First-principles data

Compound, Space group, Case, Functional, Remark, Surface energy [J/m2]
FePt2, P63/mmc, "(11-20) surface, 8.6 Å film", LDA, doubtful: it includes the strain energy of another functional's geometry, 2.3
Fr2RbSb, P63/mmc, "(0001) surface, 18.0 Å film", HSE06, -, 0.1
LaAu2ZnAl2, P-3m1, "(11-20) surface, 4.4 Å film", r²SCAN+SOC, doubtful: it includes the strain energy of another functional's geometry, 1.1
Rb2MoO2S2, C2/c, "(001)-oriented surface, t_film = 12.7 Å", PBEsol, -, 0.1
RuPtNi2Al2, P4mm, "(110) surface, 3.9 Å film", r²SCAN, -, 2.0
CePtIn, P-62m, "(10-10) surface, 13.0 Å film", HSE06, doubtful: it includes the strain energy of another functional's geometry, 1.4
ZnSi2O5, Cmcm, "(001)-oriented surface, t_film = 4.9 Å", LDA, doubtful: it includes the strain energy of another functional's geometry, 1.2
Sc2Ru3Al, Cmmm, "(010)-oriented surface, t_film = 13.1 Å", LDA, doubtful: it includes the strain energy of another functional's geometry, 2.3
TiNiCuAl, F-43m, "(110)-oriented surface, t_film = 10.4 Å", LDA, doubtful: it includes the strain energy of another functional's geometry, 2.2
In2Te, Cmcm, "(010)-oriented surface, t_film = 12.9 Å", r²SCAN, -, 0.3
ordered Cd0.2Zn0.8S0.6Te0.4, Imm2, "(010)-oriented surface, t_film = 8.1 Å", HISS+SOC, doubtful: it includes the strain energy of another functional's geometry, 0.3
Hf2Zn2Ga, P4/mbm, "(100)-oriented surface, t_film = 9.6 Å", PBEsol, -, 1.9
BaAuSbTe3, P2_1/m, "(010)-oriented surface, t_film = 11.1 Å", r²SCAN, -, 0.3
YHfNi2Al4, Amm2, "(010) surface, 10.1 Å film", r²SCAN, -, 1.9
CdHg4S5, Cm, "(010) surface, 8.3 Å film", LDA, doubtful: it includes the strain energy of another functional's geometry, 0.4
BaCuSi, P-6m2, "(11-20) surface, 8.2 Å film", HSE06, doubtful: it includes the strain energy of another functional's geometry, 0.7
RhNiSi4, R-3m, "(11-20) surface, 5.8 Å film", r²SCAN+rVV10, -, 1.7
InGa2P2Sb, Cm, "(010)-oriented surface, t_film = 4.1 Å", PBEsol, -, 0.5
TiCoAl, Cmcm, "(100)-oriented surface, t_film = 7.7 Å", HSE06, doubtful: it includes the strain energy of another functional's geometry, 2.3
ordered Ga0.25Al0.75As0.25Sb0.75, P3m1, "(11-20)-oriented surface, t_film = 4.3 Å", r²SCAN+SOC, doubtful: it includes the strain energy of another functional's geometry, 0.5
Sc2Ti2Sn2N, I4/mmm, "(001)-oriented surface, t_film = 14.7 Å", PBEsol, -, 0.8
Pd4NiIn5, P4/mmm, "(110)-oriented surface, t_film = 4.5 Å", PBEsol, -, 1.0
MnPt2Al, P4/mmm, "(110)-oriented surface, t_film = 4.0 Å", LDA, not the ground state; doubtful: it includes the strain energy of another functional's geometry, 2.2
SrPdZnSn2, P4/nmm, "(100) surface, 9.1 Å film", MACE-MPA-0 (machine-learned potential), -, 0.7
BaI4, P-1, "(100) surface, 11.5 Å film", LDA, doubtful: it includes the strain energy of another functional's geometry, 0.2
UCoP2, P4/nmm, "(100)-oriented surface, t_film = 7.3 Å", MACE-MPA-0 (machine-learned potential), -, 1.5
Pd2CuSn4, R-3m, "(0001) surface, 9.0 Å film", PBEsol, -, 0.8
ordered CaMg1.5Zn0.5, P6_3/mmc, "(10-10)-oriented surface, t_film = 10.6 Å", OFR2, doubtful: it includes the strain energy of another functional's geometry, 0.7
Au2Sn3, R-3c, "(11-20)-oriented surface, t_film = 10.9 Å", PBEsol, -, 0.8
SrCuPtGe2, I-4m2, "(100)-oriented surface, t_film = 6.4 Å", r²SCAN+SOC, -, 1.0
barium chromate (BaCrO4), Cmcm, "(001)-oriented surface, t_film = 11.9 Å", optB88-vdW, doubtful: it includes the strain energy of another functional's geometry, 0.4
Y6N5F, C2/m, "(010)-oriented surface, t_film = 10.3 Å", SevenNet-0 (machine-learned potential), -, 1.9